formula & case & functional & remark & segregation energy from the sixth atomic layer to the second atomic layer (negative if favourable) [eV] \\
\hline
H-covered Ge(110) & neutral Te atom on Ge's site, 1.36 nm² cell & HSE06-D3(BJ)//r2SCAN+rVV10 & r2SCAN+rVV10 missed its lab check; includes a rearrangement of the surface & -1.06 \\